Task: estimate the r²SCAN+rVV10 result for barium silver bismuth antimonide (Ba2Ag3BiSb4) [P-4m2, No. 115].
Answer: heat of formation -0.48 eV/atom

Task: estimate the r²SCAN+rVV10 shifted to the HSE06 gap result for cesium potassium phosphide (Cs2KP) [P6_3/mmc, No. 194].
Answer: theoretical absorption edge offset above E_g 0.41 eV, direct optical absorption onset E_onset at 10 μm⁻¹ 1.62 eV, direct optical absorption coefficient α at λ = 589 nm 67 per μm and ideal PCE at 0.5 μm absorber thickness (direct transitions only) 18.1 %